Simulation summary

monolayer WS2 on a polar monolayer of CuBiP2S6, 2×2 on 1×1 cells, the polar layer strained to fit, the polar layer's dipole towards WS2, which lies on its side with the Cu by optB86b-vdW (remark: not checked against measurements) → WS$_{2}$ VBM with respect to the vacuum level below the polar layer -6.094 eV, conduction band edge difference (WS$_{2}$ minus polar layer) 0.142 eV, lowest conduction-band energy of WS$_{2}$ referred to the vacuum on the polar-layer side of the heterostructure -4.223 eV